Calculated properties

HCN adsorbed on Rh(100) | rev-vdW-DF2 | shortest bond from adsorbate C to surface Rh: 2.07 Å | shortest bond from adsorbate N to surface Rh: 1.97 Å | C-H bond length within the adsorbate: 1.10 Å | C-N bond length within the adsorbate: 1.34 Å